Computed values

At the r2SCAN+rVV10 level, RbGa3F8 (P2/m, #10) shows a calculated E_g of 5.46 eV.
According to r2SCAN meta-GGA, low-temperature phase MnBi (P6_3/mmc, #194) has a shear elastic modulus of 26 GPa and an elastic modulus of 66 GPa.
At the r2SCAN meta-GGA level, the (001) surface of SrCu2Al2 (I4/mmm) shows a specific surface energy of 1.12 J/m^2.
At the r2SCAN+rVV10 level, the In8Te (10-10) surface (P-3m1, #164) shows a specific surface energy of 0.55 J/m^2.